Computed values

At the r2SCAN level, the point defect N$_{\mathrm{O}}$ (next to 3 Ge) in TiGeO$_4$ in Pmmm, orthorhombic (N doping level: 6.25%) shows a total spin moment m$_s$ of the cell of 1 Bohr magnetons and a maximum spin magnetic moment on a single atom of 0.746 Bohr magnetons.
According to PBEsol, the point defect As$_{\mathrm{Ge}}$ in ilmenite-type magnesium metagermanate in R$\bar{3}$, rhombohedral (1 out of 8) has a total spin moment m$_s$ of the cell of 0.995 Bohr magnetons and a maximum spin magnetic moment on a single atom of 0.182 Bohr magnetons.
At the PBEsol level, Zn substituting for Mn in Mn2VPO7 in Cm (1 in 8) (remark: doubtful: the cell isn't fully relaxed) shows a total spin moment m$_s$ of the cell of 35 Bohr magnetons and a maximum spin magnetic moment on a single atom of 3.985 Bohr magnetons.
According to r2SCAN, the point defect Sb$_{\mathrm{Se}}$ (next to 1 Cu and 2 In) in CuIn$_4$AlSe$_8$ in P$\bar{4}$2m, tetragonal (1 out of 16) (remark: doubtful) has a total spin moment m$_s$ of the cell of 0.333 Bohr magnetons and a maximum spin magnetic moment on a single atom of 0.093 Bohr magnetons.
According to vdW-DF2, the neutral point defect Ga$_{\mathrm{P}}$ in ordered GaP$_{0.25}$As$_{0.25}$Sb$_{0.5}$ in Pmm2, orthorhombic (32-atom simulation cell) (remark: doubtful) has a total spin moment m$_s$ of the cell of 0.287 Bohr magnetons and a maximum spin magnetic moment on a single atom of 0.034 Bohr magnetons.
At the rMS-RPBEl level, a neutral P vacancy in B4N3P in Amm2 (64-atom cell) shows a total spin moment m$_s$ of the cell of 0.999 Bohr magnetons and a maximum spin magnetic moment on a single atom of 0.157 Bohr magnetons.
According to MS-PBEl, the neutral point defect La$_{\mathrm{i}}$ in La$_3$SeO$_3$ in R$\bar{3}$, rhombohedral (28-atom simulation cell) (remark: doubtful: the moment doesn't fit the electron count, so bands are partly filled on this k-mesh) has a total spin moment m$_s$ of the cell of 1.56 Bohr magnetons and a maximum spin magnetic moment on a single atom of 0.396 Bohr magnetons.
At the r2SCAN+rVV10 level, the point defect Fe$_{\mathrm{Co}}$ in Nb$_2$CoNi$_3$ in P6$_3$/mmc, hexagonal (1 out of 6) (remark: doubtful) shows a total spin moment m$_s$ of the cell of 26.19 Bohr magnetons.
According to LDA, the point defect Ru$_{\mathrm{Si}}$ in tribarium silicate in I4/mcm, tetragonal (1 out of 4) has a total spin moment m$_s$ of the cell of 2 Bohr magnetons and a maximum spin magnetic moment on a single atom of 1.159 Bohr magnetons.
At the rVV10 level, the point defect Br$_{\mathrm{S}}$ (site 1 of 7) in ordered Hf$_{0.5}$Zr$_{0.5}$S$_{1.75}$Se$_{0.25}$ in P3m1, trigonal (1 out of 28) (remark: doubtful) shows a total spin moment m$_s$ of the cell of 0.326 Bohr magnetons and a maximum spin magnetic moment on a single atom of 0.054 Bohr magnetons.
At the r2SCAN+rVV10 level, the point defect Zn$_{\mathrm{Ga}}$ (6-fold site) in Ca$_2$Ga$_2$O$_5$ in Ima2, orthorhombic (1 out of 8) (remark: doubtful: the moment doesn't fit the electron count, so bands are partly filled on this k-mesh) shows a total spin moment m$_s$ of the cell of 0.778 Bohr magnetons and a maximum spin magnetic moment on a single atom of 0.122 Bohr magnetons.
At the PBEsol level, the point defect In$_{\mathrm{Hf}}$ (site 1 of 2) in ordered HfGe$_{0.5}$Si$_{0.5}$O$_4$ in C2, monoclinic (1 out of 4) (remark: doubtful: it relaxed to a cell whose proportions differ from the given one's by over 8%) shows a total spin moment m$_s$ of the cell of 0.999 Bohr magnetons and a maximum spin magnetic moment on a single atom of 0.082 Bohr magnetons.
At the PBEsol level, a vanadium atom occupying a Ge lattice site in spinel nickel orthogermanate (1 out of 4) shows a total spin moment m$_s$ of the cell of 15 Bohr magnetons and a maximum spin magnetic moment on a single atom of 1.522 Bohr magnetons.
According to rVV10, a neutral Mo-on-Te antisite (site 2 of 5) in WMo3Se3Te5 in P1 (24-atom cell) (remark: doubtful: it relaxed to a cell whose proportions differ from the given one's by over 8%) has a total spin moment m$_s$ of the cell of 2 Bohr magnetons and a maximum spin magnetic moment on a single atom of 1.176 Bohr magnetons.
According to PBEsol, the point defect Zn$_{\mathrm{Ni}}$ (site 2 of 2) in alpha-nickel(II) molybdate (1 out of 4) has a total spin moment m$_s$ of the cell of 5.999 Bohr magnetons and a maximum spin magnetic moment on a single atom of 1.505 Bohr magnetons.
At the TM level, the point defect O$_{\mathrm{N}}$ (4-fold site) in LiCaMgSiN$_3$ in C2/m, monoclinic (1 out of 12) shows a total spin moment m$_s$ of the cell of 1 Bohr magnetons and a maximum spin magnetic moment on a single atom of 0.057 Bohr magnetons.
At the r2SCAN level, the point defect Co$_{\mathrm{Nb}}$ in potassium metaniobate in P4mm, tetragonal (Co doping level: 16.7%) shows a total spin moment m$_s$ of the cell of 2 Bohr magnetons and a maximum spin magnetic moment on a single atom of 1.234 Bohr magnetons.
At the r2SCAN level, a neutral Al vacancy (next to 1 As and 3 P) in InAlPAs in Cm (36-atom cell) (remark: doubtful: the moment doesn't fit the electron count, so bands are partly filled on this k-mesh) shows a total spin moment m$_s$ of the cell of 1.501 Bohr magnetons and a maximum spin magnetic moment on a single atom of 0.299 Bohr magnetons.
At the r2SCAN level, the point defect Pb$_{\mathrm{Na}}$ in Rb$_2$Na$_2$ThO$_4$ in C2/m, monoclinic (1 out of 6) (remark: doubtful) shows a total spin moment m$_s$ of the cell of 1 Bohr magnetons.
According to r2SCAN, the point defect Nb$_{\mathrm{Zn}}$ (site 2 of 4) in 8H-zinc(II) sulfide in P6$_3$mc, hexagonal (1 out of 24) (remark: doubtful: the moment doesn't fit the electron count, so bands are partly filled on this k-mesh) has a total spin moment m$_s$ of the cell of 1.5 Bohr magnetons and a maximum spin magnetic moment on a single atom of 0.926 Bohr magnetons.
At the r2SCAN+D3(BJ)-ATM level, the neutral point defect V$_{\mathrm{Al}}$ (site 1 of 2) in ordered Sc$_{0.4}$Al$_{0.6}$N in Imm2, orthorhombic (50-atom simulation cell) shows a total spin moment m$_s$ of the cell of 3 Bohr magnetons and a maximum spin magnetic moment on a single atom of 0.582 Bohr magnetons.
At the OFR2 level, the point defect As$_{\mathrm{O}}$ in mercury oxide in P3$_2$21, trigonal (1 out of 12) shows a total spin moment m$_s$ of the cell of 1 Bohr magnetons and a maximum spin magnetic moment on a single atom of 0.268 Bohr magnetons.
According to PBEsol+SOC, the neutral point defect Ni$_{\mathrm{i}}$ in NaNiO$_6$I in P312, trigonal (27-atom simulation cell) has a total spin moment m$_s$ of the cell of 3.999 Bohr magnetons, a maximum spin magnetic moment on a single atom of 0.810 Bohr magnetons and a largest single-atom μ$_{orb}$ (magnitude) of 0.067 Bohr magnetons.
According to PBEsol, the point defect As$_{\mathrm{Ni}}$ (site 2 of 3) in Ba$_6$Ni$_5$O$_{15}$ in R32, rhombohedral (1 out of 5) has a total spin moment m$_s$ of the cell of 3 Bohr magnetons and a maximum spin magnetic moment on a single atom of 1.456 Bohr magnetons.